DFT results

formula, system, theory, remark, mean optical permittivity
monoclinic (P21/c) ZrO2 with Y on 6.25% of the cation sites and W on 3.12% of the cation sites, "stress-free, one quasi-random Zr29Y2WO64 cell", HSE06, not checked against measurements, 4.51
polar orthorhombic (Pca21) Hf0.5Zr0.5O2 with Al on 6.25% of the cation sites and P on 6.25% of the cation sites, "stress-free, one quasi-random Hf14Zr14Al2P2O64 cell", LDA, not checked against measurements, 5.07
t-phase Hf0.5Zr0.5O2 (space group P42/nmc) with 6.25 cation% Y and 6.25 cation% P, "zero external stress, random alloy modelled by one Hf14Zr14Y2P2O64 SQS", PBEsol, "not checked against measurements; the tetragonal cell is distorted, and is tetragonal only on average", 5.12
Hf0.5Zr0.5O2 with the monoclinic P21/c structure and dual cation substitution by Al (12.5%) and Mo (6.25%), "zero external stress, random alloy modelled by one Hf13Zr13Al4Mo2O64 SQS", LDA, not checked against measurements, 5.23
polar Pca2₁ HfO2 with cation-site fractions of 6.25% Sr and 12.5% Nb, "zero external stress, random alloy modelled by one Hf26Nb4Sr2O64 SQS", PBEsol, not checked against measurements, 5.33
HfO2 with the monoclinic P21/c structure and dual cation substitution by Al (3.12%) and P (3.12%), "zero external stress, random alloy modelled by one Hf30AlPO64 SQS", r²SCAN+rVV10, not checked against measurements, 4.48
Ti-doped monoclinic Hf0.75Zr0.25O2 (P21/c) with 6.25% of cation sites substituted, "zero external stress, random alloy modelled by one Hf23Zr7Ti2O64 SQS", LDA, not checked against measurements, 5.19
ZrO2 with the monoclinic P21/c structure and dual cation substitution by Ba (6.25%) and Ta (12.5%), "zero external stress, random alloy modelled by one Zr26Ta4Ba2O64 SQS", HSE06, not checked against measurements; the monoclinic phase is strongly distorted, 4.50
tetragonal (P42/nmc) HfO2 with Sc on 3.12% of the cation sites and P on 3.12% of the cation sites, "stress-free, one quasi-random Hf30ScPO64 cell", r2SCAN, "not checked against measurements; the tetragonal cell is distorted, and is tetragonal only on average; the cell is held, and may deform if free", 4.66
Mg-doped monoclinic Hf0.75Zr0.25O2 (P21/c) with Mg on 3.12% of cation sites and charge-compensating vacancies on 1.56% of O sites, "zero external stress, random alloy modelled by one Hf23Zr8MgO63 SQS", PBEsol, not checked against measurements, 4.96
tetragonal (P42/nmc) HfO2 with Ca on 6.25% of the cation sites and W on 6.25% of the cation sites, "stress-free, one quasi-random Hf28Ca2W2O64 cell", HSE06, "not checked against measurements; the tetragonal cell is distorted, and is tetragonal only on average", 4.40
"tetragonal (P42/nmc) ZrO2 with Al on 12.5% of the cation sites and compensating vacancies on 3.12% of the O sites, with the dopants clustered on neighbouring sites", "stress-free, Zr28Al4O62 cell", r2SCAN, "not checked against measurements; the tetragonal cell is distorted, and is tetragonal only on average", 4.77